Computed values

formula & symmetry & system & theory & remark & result \\
\hline
6H-SiC & No. 186 & +0.8% biaxial strain in the (0001) plane & MEAM (force field) & - & E$_{strain}$ 2.366 meV/atom; ⟨σ$_∥$⟩ (tension positive) 4.535 GPa \\
half-Heusler BiCoZr & - & +2% uniaxial strain along [110] & AM05 & - & E$_{strain}$ 3.757 meV/atom; uniaxial stress (+ tensile, − compressive) 3.164 GPa \\
kesterite-type SnZnCu$_2$S$_4$ & - & +3% uniaxial strain along [001], other dimensions held & r2SCAN meta-GGA & - & E$_{strain}$ 5.611 meV/atom; uniaxial stress (+ tensile, − compressive) 2.978 GPa \\
ZnMg$_2$O$_3$ & No. 129 & +1.5% uniaxial strain along [100] & rigid-ion Morse (force field) & - & E$_{strain}$ 1.684 meV/atom; uniaxial stress (+ tensile, − compressive) 3.798 GPa \\
Al$_2$CaO$_4$ & No. 11 & +2.4% uniaxial strain along [100], other dimensions held & r2SCAN meta-GGA & - & E$_{strain}$ 7.726 meV/atom; uniaxial stress (+ tensile, − compressive) 9.778 GPa \\
In$_2$TeS$_4$ & No. 12 & -1.5% biaxial strain in the (001) plane & PBEsol+D3(BJ) & doubtful: it relaxed to a cell whose proportions differ from the given one's by over 8% & E$_{strain}$ 2.090 meV/atom; ⟨σ$_∥$⟩ (tension positive) -0.929 GPa \\
Sn$_5$GeSi$_3$C$_3$ & No. 8 & +2% biaxial strain in the (010) plane & CHGNet 0.3.0 (machine-learned potential) & - & E$_{strain}$ 4.812 meV/atom; ⟨σ$_∥$⟩ (tension positive) 1.910 GPa \\
Al$_3$AsSb$_2$ & No. 119 & +3% uniaxial strain along [001], other dimensions held & DFT (PBEsol) & - & E$_{strain}$ 6.339 meV/atom; uniaxial stress (+ tensile, − compressive) 2.525 GPa \\
HgCd$_2$Mg$_2$SeTe$_4$ & No. 8 & -3% biaxial strain in the (010) plane, other dimensions held & PET-MAD-S 1.6+D3(BJ) (machine-learned potential) & - & E$_{strain}$ 17.65 meV/atom; ⟨σ$_∥$⟩ (tension positive) -3.069 GPa \\
AlPO$_4$ & No. 4 & -2.4% biaxial strain in the (001) plane & SOGGA & - & E$_{strain}$ 2.369 meV/atom; ⟨σ$_∥$⟩ (tension positive) -0.718 GPa \\
Al2B3N5 & R3m & -2.25% biaxial strain in the (0001) plane, other dimensions held & DFT-LDA & - & E$_{strain}$ 18.24 meV/atom; ⟨σ$_∥$⟩ (tension positive) -17.73 GPa \\
SnCdNa$_2$S$_4$ & No. 82 & +3.38% shear strain between [110] and [001] & PET-MAD-S 1.6 (machine-learned potential) & - & E$_{strain}$ 1.616 meV/atom; τ$_{shear}$ 0.544 GPa \\
CaZrPbO5 & P-1 & -1.2% uniaxial strain along [100] & DFT (PBEsol) & - & E$_{strain}$ 0.855 meV/atom; uniaxial stress (+ tensile, − compressive) -1.609 GPa \\
A15 RhNb$_3$ & - & +0.5% uniaxial strain along [110] & PET-OMat-S (machine-learned potential) & - & E$_{strain}$ 0.298 meV/atom; uniaxial stress (+ tensile, − compressive) 1.090 GPa \\
B19 IrW & - & +0.8% biaxial strain in the (001) plane & PET-OMat-S (machine-learned potential) & - & E$_{strain}$ 3.784 meV/atom; ⟨σ$_∥$⟩ (tension positive) 5.010 GPa \\
AlGa$_2$N$_3$ & No. 119 & -0.75% biaxial strain in the (110) plane & PBEsol+D3(BJ) & - & E$_{strain}$ 0.997 meV/atom; ⟨σ$_∥$⟩ (tension positive) -1.976 GPa \\
AlTe & No. 166 & +0.75% biaxial strain in the (0001) plane & r2SCAN+D3(BJ) & - & E$_{strain}$ 0.977 meV/atom; ⟨σ$_∥$⟩ (tension positive) 0.658 GPa \\
fcc Au & - & +2% uniaxial strain along [110] & MACE-MPA-0 (machine-learned potential) & - & E$_{strain}$ 1.089 meV/atom; uniaxial stress (+ tensile, − compressive) 0.887 GPa \\
Cd3Zn2Se2Te3 & R3m & -0.75% biaxial strain in the (0001) plane & r2SCAN meta-GGA & - & E$_{strain}$ 0.927 meV/atom; ⟨σ$_∥$⟩ (tension positive) -0.670 GPa \\
NbFeF$_6$ & No. 225 & +0.5% biaxial strain in the (001) plane & PET-OMat-S (machine-learned potential) & - & E$_{strain}$ 0.444 meV/atom; ⟨σ$_∥$⟩ (tension positive) 0.838 GPa \\
NiAs-type CuSn & - & -1.2% biaxial strain in the (10-10) plane & PET-OMAD-S (machine-learned potential) & - & E$_{strain}$ 2.106 meV/atom; ⟨σ$_∥$⟩ (tension positive) -1.510 GPa \\
CaRbSbI$_6$ & No. 149 & +0.75% biaxial strain in the (0001) plane & PET-OMAD-S (machine-learned potential) & - & E$_{strain}$ 0.354 meV/atom; ⟨σ$_∥$⟩ (tension positive) 0.164 GPa \\
SiGe & No. 115 & +2% uniaxial strain along [100] & Tersoff (force field) & - & E$_{strain}$ 3.796 meV/atom; uniaxial stress (+ tensile, − compressive) 2.870 GPa \\
TaMg$_3$N$_3$ & No. 63 & -1% biaxial strain in the (100) plane & DFT (PBEsol) & - & E$_{strain}$ 0.994 meV/atom; ⟨σ$_∥$⟩ (tension positive) -1.228 GPa \\
NbLi$_3$O$_4$ & No. 139 & +0.75% biaxial strain in the (110) plane & r2SCAN meta-GGA & - & E$_{strain}$ 0.740 meV/atom; ⟨σ$_∥$⟩ (tension positive) 1.777 GPa \\
Hg$_4$Se$_3$S & No. 38 & -4.5% uniaxial strain along [010] & MACE-MPA-0 (machine-learned potential) & - & E$_{strain}$ 5.581 meV/atom; uniaxial stress (+ tensile, − compressive) -1.250 GPa \\
Ga$_5$P$_3$Sb$_2$ & No. 160 & +1.6% uniaxial strain along [11-20] & DFT-LDA & - & E$_{strain}$ 1.859 meV/atom; uniaxial stress (+ tensile, − compressive) 1.598 GPa \\
Al$_2$Hf$_3$B$_4$ & No. 155 & +1.6% uniaxial strain along [1-100] & PET-OMAD-S (machine-learned potential) & - & E$_{strain}$ 2.688 meV/atom; uniaxial stress (+ tensile, − compressive) 4.376 GPa \\
Al$_5$PBi$_2$Sb$_2$ & No. 160 & +1.6% biaxial strain in the (0001) plane, other dimensions held & r2SCAN meta-GGA & - & E$_{strain}$ 5.937 meV/atom; ⟨σ$_∥$⟩ (tension positive) 2.002 GPa \\
Mg$_2$SSe & No. 115 & +1.2% uniaxial strain along [001] & DFT-LDA & - & E$_{strain}$ 0.273 meV/atom; uniaxial stress (+ tensile, − compressive) 0.323 GPa \\
Zn$_2$BeMgTe$_4$ & No. 160 & -2.4% biaxial strain in the (10-10) plane & r2SCAN+D4 & - & E$_{strain}$ 9.648 meV/atom; ⟨σ$_∥$⟩ (tension positive) -2.345 GPa \\
TaFeF$_6$ & No. 225 & +2% uniaxial strain along [001] & CHGNet 0.3.0 (machine-learned potential) & - & E$_{strain}$ 1.857 meV/atom; uniaxial stress (+ tensile, − compressive) 1.855 GPa \\